TmLu2Fe9(01-12) surface (space group R-3m, No. 166) / r2SCAN / surface formation energy 1.87 J m-2
La2RhAu(11-2) surface (space group P2_1/m, No. 11) / r2SCAN / surface formation energy 0.82 J m-2
NaInCl3(001) surface (space group P2_1, No. 4) / r2SCAN / surface formation energy 0.14 J m-2
Tb2MgNi2(201) surface (space group P4/mbm, No. 127), NM calculation / r2SCAN+rVV10 / surface formation energy 1.35 J m-2